First-principles data

Task: estimate the HSE06 hybrid DFT result for oxygen vacancy (V_O) close to the interface between amorphous HfO₂ and amorphous In₂O₃ (interface 2, depth 4.2 Å into a-In₂O₃, 4 indium neighbors) (remark: one site in one model; shallow levels aren't counted; the defect moves or rebonds away from this site; a lower structure may be missing).
Answer: stable charge state q for any EF in the a-In₂O₃ gap 2 e